Computed values

At the TM level, tetragonal Ti3Pt5 (space group P4/mmm, no. 123) shows a N(E) within ~0.4 eV of E_F of 0.563 states/eV per atom.

At the DFT (PBEsol) level, orthorhombic CaMgAuIn(010) surface (space group Cmc21, no. 36) (10.4 Å slab) shows a surface energy γ of 0.78 J/m2.